DFT results

formula	symmetry	theory	remark	net magnetic moment μ [μB/atom]
RbNa2NiO2	I4/mmm	r2SCAN meta-GGA	-	0.17
SrCuN	I4/mmm	r2SCAN meta-GGA	-	0.00
Au1 C3 N3 Ru1	C2/m	r2SCAN meta-GGA	-	0.00
La2MnFe3Si4	C222	r2SCAN meta-GGA	-	0.64
Ba1 Ge1 K2 S4	Cmc2$_1$	DFT (PBE)	-	0.00
Au1 Na5 Sb2	P6$_3$/mmc	r2SCAN meta-GGA	-	0.00
Rh1 Sn1	P6$_3$/mmc	r2SCAN meta-GGA	-	0.00
Cr1 O2 V1	R$\bar{3}$m	r2SCAN meta-GGA	-	0.00
Li3In	R-3m	DFT (PBE)	-	0.00
Ag1 P2 Sc1 Se6	P$\bar{3}$1c	r2SCAN+rVV10	-	0.00
S4 Th1 U3	Pm$\bar{3}$m	r2SCAN meta-GGA	-	0.00
CsCu2I3	Cmcm	r2SCAN+rVV10	-	0.00
C1 Eu1 O3	P2$_1$/m	r2SCAN+rVV10	the magnetic order is undecided	1.40
Co1 Sn1 Y1	P$\bar{6}$2m	DFT (PBE)	-	0.00
Al1 H6 Li1 Mg1	P2	r2SCAN meta-GGA	-	0.00
Cl6 Cu1 K2 Pt1	P2$_1$	r2SCAN+rVV10	the magnetic order is undecided	0.10